First-principles data

r²SCAN predicts that the (31-1) surface of Ca2Pd2Sb [C2/c] has a γ_surf of 0.8 J/m^2.
r²SCAN predicts that the Co1 Ge1 La1 N1(001) surface [P4/nmm, No. 129] has a molecular H2 adsorption energy (DFT, r2SCAN) of -0.11 eV.